DFT results

monoclinic CaY5Se6 (calcium yttrium selenide) (C2/m), (010) facet, 6.0 Å slab by BEEF-vdW => work function 3.23 eV